Computed values

Within DFT-HSE06, ordered Na$_{0.5}$Li$_{0.5}$InTe$_{2}$ [I$\bar{4}$, No. 82] is found to have a softest optical mode frequency at q = 0 (negative if unstable) of 39.18 1/cm.

Within SevenNet-0 (machine-learned potential), Cu$_{2}$Pt [C2/m, No. 12] is found to have a softest optical mode frequency at q = 0 (negative if unstable) of 81.06 1/cm.

CdHg3Te4 [Amm2] (+5.4% shear strain between [001] and [100]) was studied in DFT-PBEsol, where its softest optical mode frequency at q = 0 (negative if unstable) equals 18.59 1/cm.

antiperovskite InSc$_{3}$N ([111] axis strained uniaxially by -1%) was studied in DFT-r2SCAN, where its softest optical mode frequency at q = 0 (negative if unstable) equals 153.4 1/cm.

Within MACE-MPA-0 (machine-learned potential), KNaSe [R$\bar{3}$m, No. 166] is found to have a softest optical mode frequency at q = 0 (negative if unstable) of -113.6 1/cm.

Within HSE06+D3(BJ), GaCuSTe [P$\bar{3}$m1, No. 164] is found to have a softest optical mode frequency at q = 0 (negative if unstable) of 14.15 1/cm.

BeZnCdTe3 [Cc] was studied in DFT-r2SCAN, where its softest optical mode frequency at q = 0 (negative if unstable) equals 42.18 1/cm.

Within DFT-PBEsol, AlGaMgSeSTe$_{2}$ [P1, No. 1] ((010) plane strained biaxially by +0.5%) is found to have a softest optical mode frequency at q = 0 (negative if unstable) of 63.65 1/cm, an average high-frequency dielectric constant of 7.093 and a direction-averaged n(0) of 2.663.

B19 PtTi was studied in MEAM (force field), where its softest optical mode frequency at q = 0 (negative if unstable) equals 95.42 1/cm.

MgLaCu2 [Fm-3m] (+3.6% biaxial strain in the (111) plane, other dimensions held) was studied in PET-OMAD-S (machine-learned potential), where its softest optical mode frequency at q = 0 (negative if unstable) equals 47.32 1/cm.

Within DFT-PBEsol, AlNaS$_{2}$ [I$\bar{4}$2d, No. 122] is found to have a softest optical mode frequency at q = 0 (negative if unstable) of 95.26 1/cm, an average high-frequency dielectric constant of 4.158, a direction-averaged n(0) of 2.039 and an optical anisotropy Δn (n$_{e}$ − n$_{o}$) of 0.000.

Within DFT-PBEsol, AuZr$_{6}$P$_{2}$ [P$\bar{6}$2m, No. 189] is found to have a softest optical mode frequency at q = 0 (negative if unstable) of 91.11 1/cm, a basal-plane ρ$_{e}$-ph at 300 K of 90.09 uOhm cm, a ρ$_{ph}$(300 K) along c of 32.01 uOhm cm, a dimensionless electron–phonon coupling λ$_{el}$-ph of 0.489 and an electron MFP at 300 K of 3.343 nm.

Ga5P3Sb2 [Imm2] was studied in DFT-PBEsol, where its softest optical mode frequency at q = 0 (negative if unstable) equals 45.78 1/cm, its average lattice thermal conductivity at 300 K equals 16.51 W/mK and its isotopically pure lattice thermal conductivity κ$_{pure}$ at 300 K, averaged over x, y and z equals 16.92 W/mK.

τ-AlMn [P4/mmm, No. 123] ([100] axis strained uniaxially by -1%) was studied in DFT-HSE06 (remark: doubtful), where its softest optical mode frequency at q = 0 (negative if unstable) equals 251.4 1/cm.

VTiN [P4/nmm, No. 129] was studied in DFT-PBEsol, where its softest optical mode frequency at q = 0 (negative if unstable) equals 188.6 1/cm, its basal-plane ρ$_{e}$-ph at 300 K equals 13.14 uOhm cm, its ρ$_{ph}$(300 K) along c equals 21.07 uOhm cm, its dimensionless electron–phonon coupling λ$_{el}$-ph equals 0.293 and its electron MFP at 300 K equals 8.431 nm.

ordered Mg$_{0.25}$Cd$_{0.5}$Hg$_{0.25}$Se [Amm2, No. 38] was studied in DFT-PBEsol, where its softest optical mode frequency at q = 0 (negative if unstable) equals 23.30 1/cm.